Task: estimate the PET-OMAD-S (machine-learned potential) result for In3Ga3Al4Sb10 (Pm).
Answer: volume 30 Å³ per atom

Q: What does r2SCAN+D3(BJ) give for a neutral vacancy on the Si sublattice (site 2 of 2) in ordered Sn0.25Si0.75O2 (C2/m) (48-atom cell, from the pure elements)?
A: The formation energy is 14.9 eV.

Task: estimate the SCAN result for the (11-20) surface of K2ClI (R-3m) (11.4 Å film) (remark: doubtful: it includes the strain energy of another functional's geometry).
Answer: surface energy 0.2 J/m²

Q: What does PBE give for wurtzite CuCl(11-20) (P63mc) (5.7 Å film)?
A: The electron affinity is 3.4 eV.